First-principles data

Compound, Symmetry, Functional, Formation energy [eV per atom]
MgO₂F₂, C2/m, r2SCAN+rVV10, -2.27